Simulation summary

Within PBEsol, for the best-conducting or the mean polarisation, ZrTi2Hg [P4_2/mmc, tetragonal] (wavelength: 633, thickness: 10) (remark: above a zero of ε1 at 0.33 eV that is too damped to count) is found to have an energy of the lowest plasmon for the best-conducting or the mean polarisation of 14.67 eV.
Within PBEsol, with HSE06's band energies, 4H-lead iodide (carriers: holes) is found to have an acoustic phonons' share of the holes' resistance, to the nearest 5% of 5 % and a holes' density-of-states mass on HSE06's bands of 0.58 mₑ.